1. rhombohedral BiScTe$_2$ (R$\bar{3}$m, rhombohedral): Meep, on r2SCAN+rVV10 WGP extinction ratio at 248 nm 23.2 dB, wire-grid transmittance T at λ = 248 nm 44 %
2. ThSbTe (P4/nmm): r2SCAN, intrinsic part, bands filled at 300 K σ$_{SH}$ (r2SCAN, spin ∥ spin current) 185 ħ/e S/cm, spin Hall conductivity (r2SCAN) -52 ħ/e S/cm
3. rhombohedral Sr$_3$Ga$_2$O$_6$ (R$\bar{3}$, rhombohedral): DD-r2SCANH with spin-orbit coupling computed E$_g$ 5.97 eV
4. monoclinic Mg$_2$Ni$_5$B$_4$ (C2/m, monoclinic): r2SCAN, with independent particles extinction coefficient κ of the film at a wavelength of 365 nm 2.27, 365 nm refractive index (RI) of the film 1.94
5. orthorhombic BaPdIn$_2$ (Cmcm, orthorhombic): r2SCAN+rVV10 shear modulus G 23 GPa, Young's modulus of elasticity 58 GPa
6. tetragonal MgCdZn$_2$Te$_4$ (I$\bar{4}$, tetragonal), temperature: 300: r²SCAN lattice thermal conductivity along [001] at 300 K obtained by solving the BTE with r2SCAN force constants 6.86 W/m-K
7. Pt4Ag7 (Cm): GGA-PBEsol crystal density 14.57 g/cm3, signed distance to the hull of all other phases (positive above) 42 meV atom⁻¹, density of states at the Fermi level 0.44 per eV per atom
8. tetragonal SmTiGe (I4/mmm, tetragonal): r²SCAN (remark: 4f moments left out) maximum local magnetic moment 1.03 μB, saturation magnetic polarisation J$_s$ 0.34 T, magnitude of the spin polarisation P at the Fermi energy 31 %
9. orthorhombic RbGe$_3$As$_3$ (Pnma, orthorhombic): perturbation theory (r2SCAN) ε$_∞$ (AMSET input) 9.0
10. orthorhombic BaYCuSe$_3$(131) surface (Cmcm, orthorhombic): r²SCAN surface energy σ 0.59 J m⁻²
11. wolframite InTaO4 (P2/c), gap: HSE06, wavelength: 589, thickness: 500: r2SCAN with independent particles and HSE06's gap, at long wavelengths long-wavelength refractive index (IPA) 2.06, long-wavelength birefringence in the independent-particle approximation 0.062
12. monoclinic Sr$_3$TiNb$_4$O$_{15}$(001) surface (Pc, monoclinic): r²SCAN surface energy σ 1.11 J m⁻²